Simulation summary

When a (110)-cut slab of Rh4RuHf5 (~9 Å thick, outermost Rh replaced by Co) is calculated with PBEsol, the mean nearest-neighbour distance is 2.615 Å, the vertical height h between the lowest and highest atoms is 6.864 Å and the nearest-neighbour distance from a substitution site to the rest of the slab is 2.460 Å.
When the (100) surface of USbS in P4/nmm (4.0 Å film) is calculated with PBEsol, the mean nearest-neighbour distance is 2.733 Å, the film thickness t from the outermost nuclear positions is 3.136 Å and the minimum nearest-neighbour distance is 2.632 Å.
When the (010) FeNb8 surface in Fmmm, orthorhombic (14.5-Å-thick slab) is calculated with r2SCAN, the mean nearest-neighbour distance is 2.647 Å, the film thickness t from the outermost nuclear positions is 13.12 Å and the minimum nearest-neighbour distance is 2.372 Å.
We ran HSE06 on the (110) KAs2 surface in C2/m, monoclinic (13.7-Å-thick slab) and found that its mean nearest-neighbour distance is 2.717 Å, its film thickness t from the outermost nuclear positions is 13.49 Å and its minimum nearest-neighbour distance is 2.254 Å.
When the (110) Ru3Sc4Si surface in P4/mmm, tetragonal (9.1-Å-thick slab) is calculated with r2SCAN, the mean nearest-neighbour distance is 2.684 Å, the film thickness t from the outermost nuclear positions is 7.500 Å and the minimum nearest-neighbour distance is 2.589 Å.
We ran r2SCAN on the (010) Sn4Pd2La3 surface in C2/m, monoclinic (9.4-Å-thick slab) and found that its mean nearest-neighbour distance is 2.823 Å, its film thickness t from the outermost nuclear positions is 7.333 Å and its minimum nearest-neighbour distance is 2.625 Å.
When the (10-10) BiCuCa surface in P-62m, hexagonal (6.2-Å-thick slab) is calculated with r2SCAN, the mean nearest-neighbour distance is 2.792 Å, the film thickness t from the outermost nuclear positions is 5.281 Å and the minimum nearest-neighbour distance is 2.393 Å.
When the (010) Be2MgSe3 surface in Cc, monoclinic (17.3-Å-thick slab) is calculated with HSE06, the mean nearest-neighbour distance is 2.261 Å, the film thickness t from the outermost nuclear positions is 15.64 Å and the minimum nearest-neighbour distance is 2.133 Å.
We ran PBEsol on the (010) SnSrS2 surface in Pmn2_1, orthorhombic (11.8-Å-thick slab) and found that its mean nearest-neighbour distance is 2.813 Å, its film thickness t from the outermost nuclear positions is 8.807 Å and its minimum nearest-neighbour distance is 2.767 Å.
We ran HSE06 on the (100) Na2FrSbS4 surface in I-42m, tetragonal (11.0-Å-thick slab) and found that its mean nearest-neighbour distance is 2.607 Å, its film thickness t from the outermost nuclear positions is 10.01 Å and its minimum nearest-neighbour distance is 2.315 Å.
We ran r2SCAN on the (001) Y2MgS3 surface in I4/mmm, tetragonal (8.2-Å-thick slab) and found that its mean nearest-neighbour distance is 2.675 Å, its film thickness t from the outermost nuclear positions is 5.436 Å and its minimum nearest-neighbour distance is 2.639 Å.
When the (010) AlIn2NiIr2Ti3 surface in Amm2, orthorhombic (6.3-Å-thick slab) is calculated with r2SCAN, the mean nearest-neighbour distance is 2.545 Å, the film thickness t from the outermost nuclear positions is 4.456 Å and the minimum nearest-neighbour distance is 2.370 Å.
When the (110) CuNiCoTi surface in P4mm, tetragonal (4.2-Å-thick slab) is calculated with PBEsol, the mean nearest-neighbour distance is 2.329 Å, the film thickness t from the outermost nuclear positions is 2.544 Å and the minimum nearest-neighbour distance is 2.272 Å.
We ran r2SCAN on the (100) surface of Mg2Cd3Te5 in C2 (10.2 Å film) and found that its mean nearest-neighbour distance is 2.709 Å, its film thickness t from the outermost nuclear positions is 9.812 Å and its minimum nearest-neighbour distance is 2.609 Å.
We ran r2SCAN on the (110) ZnSr2Ba surface in P4/mmm, tetragonal (8.4-Å-thick slab) and found that its mean nearest-neighbour distance is 3.551 Å, its film thickness t from the outermost nuclear positions is 6.432 Å and its minimum nearest-neighbour distance is 3.237 Å.
When the (100) surface of ScRu2Ga2 in P4/mbm (7.0 Å film) is calculated with r2SCAN, the mean nearest-neighbour distance is 2.524 Å, the film thickness t from the outermost nuclear positions is 5.719 Å and the minimum nearest-neighbour distance is 2.484 Å.
When the (100) Ga2PtZr2 surface in P4/mbm, tetragonal (16.2-Å-thick slab) is calculated with r2SCAN, the mean nearest-neighbour distance is 2.629 Å, the film thickness t from the outermost nuclear positions is 15.35 Å and the minimum nearest-neighbour distance is 2.497 Å.
When the (100) Au2Ho surface in I4/mmm, tetragonal (3.7-Å-thick slab) is calculated with PBEsol, the mean nearest-neighbour distance is 2.853 Å, the film thickness t from the outermost nuclear positions is 2.223 Å and the minimum nearest-neighbour distance is 2.853 Å.
We ran PBEsol on a (010)-cut slab of Pd3La3Ge (about 9 Å thick, orientation given in the ordered crystal's axes, with scandium in place of the outermost lanthanum) and found that its mean nearest-neighbour distance is 2.714 Å, its vertical height h between the lowest and highest atoms is 6.629 Å and its nearest-neighbour distance from a substitution site to the rest of the slab is 2.787 Å.
When the (010) surface of AgHgSI in P212121 (11.3 Å film) is calculated with HSE06, the mean nearest-neighbour distance is 2.516 Å, the film thickness t from the outermost nuclear positions is 10.01 Å and the minimum nearest-neighbour distance is 2.344 Å.
When the (010) surface of CaTa2O6 in C2/m (7.6 Å film) is calculated with HSE06, the mean nearest-neighbour distance is 1.899 Å, the film thickness t from the outermost nuclear positions is 6.153 Å and the minimum nearest-neighbour distance is 1.776 Å.
When the (110) surface of Sc3Pd2 in P4/mmm (4.6 Å film) is calculated with r2SCAN, the mean nearest-neighbour distance is 2.683 Å, the film thickness t from the outermost nuclear positions is 2.379 Å and the minimum nearest-neighbour distance is 2.626 Å.
When the (010) In5N2As2Sb surface in Cm, monoclinic (4.0-Å-thick slab) is calculated with r2SCAN, the mean nearest-neighbour distance is 2.303 Å, the film thickness t from the outermost nuclear positions is 3.879 Å and the minimum nearest-neighbour distance is 2.066 Å.
When the (100) NiRuTi2Ge2 surface in Pmn2_1, orthorhombic (5.7-Å-thick slab) is calculated with r2SCAN, the mean nearest-neighbour distance is 2.438 Å, the film thickness t from the outermost nuclear positions is 4.719 Å and the minimum nearest-neighbour distance is 2.401 Å.
When the (100) surface of LaRhNiP2 in P4/nmm (10.2 Å film) is calculated with r2SCAN, the mean nearest-neighbour distance is 2.419 Å, the film thickness t from the outermost nuclear positions is 8.724 Å and the minimum nearest-neighbour distance is 2.165 Å.
When the (100) PtRuTa2 surface in I4/mmm, tetragonal (6.1-Å-thick slab) is calculated with r2SCAN, the mean nearest-neighbour distance is 2.739 Å, the film thickness t from the outermost nuclear positions is 3.963 Å and the minimum nearest-neighbour distance is 2.719 Å.
We ran PBEsol on the (100) Ti2CoS4 surface in C2/m, monoclinic (11.0-Å-thick slab) and found that its mean nearest-neighbour distance is 2.257 Å, its film thickness t from the outermost nuclear positions is 10.12 Å and its minimum nearest-neighbour distance is 2.204 Å.
We ran PBEsol on a (100)-cut slab of Mo4W5 (~9 Å thick, outermost W replaced by Ta) and found that its mean nearest-neighbour distance is 2.650 Å, its vertical height h between the lowest and highest atoms is 7.999 Å and its nearest-neighbour distance from a substitution site to the rest of the slab is 2.622 Å.
We ran r2SCAN on the (001) Zn2Cu2Au2Pd surface in C2/m, monoclinic (6.3-Å-thick slab) and found that its mean nearest-neighbour distance is 2.625 Å, its film thickness t from the outermost nuclear positions is 5.194 Å and its minimum nearest-neighbour distance is 2.621 Å.
When a freestanding sheet of SnMnSe4 in P2/m, monoclinic (number of layers: 2) is calculated with r²SCAN+rVV10, the mean nearest-neighbour distance is 2.546 Å, the vertical height h between the lowest and highest atoms is 9.194 Å and the mean spacing of neighbouring layers is 6.148 Å.
When the (110) Zn2PdTi surface in F-43m, cubic (8.6-Å-thick slab) is calculated with r2SCAN, the mean nearest-neighbour distance is 2.600 Å, the film thickness t from the outermost nuclear positions is 6.728 Å and the minimum nearest-neighbour distance is 2.549 Å.
When the (110) HfGeO4 surface in I4_1/amd, tetragonal (11.8-Å-thick slab) is calculated with HSE06, the mean nearest-neighbour distance is 1.809 Å, the film thickness t from the outermost nuclear positions is 11.38 Å and the minimum nearest-neighbour distance is 1.728 Å.